compound	space group	system	functional	vacuum work function [eV]
Mn2FeAl3	P4/mmm	(110) surface	r2SCAN	4.5
Tb2Ir2Be	C2/c	(0 0 1) face	r2SCAN	3.0
La3Ni2Ga3	C2/m	(0 0 1) face, no spin	r2SCAN	2.8
Zr4BN2	Cmmm	(2 0 1) face	r2SCAN	3.4
HfTiB4	P6/mmm	(10-13) face	r2SCAN	4.2
Li2CaAu3	P63/mmc	(11-22) face	r2SCAN	3.4
Fe2BeSi	I4/mmm	(310) surface	r2SCAN	4.4
Hf2GaSb3	P-4m2	(0 0 1) face	r2SCAN+rVV10	4.9
YHf3N	Pm-3m	(2 2 1) face	r2SCAN	3.4
BaPdP2O7	Pnma	(0 0 1) face	r2SCAN	6.0
B2 TiRu	Pm-3m	(2 1 1) face	r2SCAN	3.6
HfPd	Pm-3m	(110) surface	r2SCAN	4.0
Sc4AsS2	Cmcm	(0 0 1) face	r2SCAN+rVV10	3.4
CsMnP	P4/nmm	(0 0 1) face	r2SCAN+rVV10	1.7
YRu2Si	Cmcm	(1 5 0) face	r2SCAN	4.1